First-principles data

- diffusion of the pair of substitutional S and a vacancy on Si sites along the (131) twin boundary in C54 TiSi2, in the a<b<c setting: DFT (PBEsol) (remark: not checked against measurements) ΔE$_{seg}$ (reference: same defect in bulk TiSi$_2$, negative = segregation favored) -1.38 eV